Crystal & Symmetry & System & Method & Remark & Relative energy vs. the C2/m ordering with 33% heteroatomic pairs [meV/atom] \\
\hline
ordered Hf$_{0.5}$Zr$_{0.5}$S$_{2}$ & C2/m & C2/m ordered phase, 67% dissimilar pairs & PBEsol & doubtful: it includes the strain energy of another functional's geometry & 0.145 \\
Sc$_{3}$In$_{2}$Al$_{3}$N$_{8}$ & C2/m & C2/m ordered phase, 67% dissimilar pairs & PET-OMAD-S+D3(BJ) (machine-learned potential) & - & 13.19 \\
HfMo$_{2}$N$_{3}$ & C2/m & C2/m ordered phase, 50% dissimilar pairs & PET-MAD-S 1.6 (machine-learned potential) & - & -32.11 \\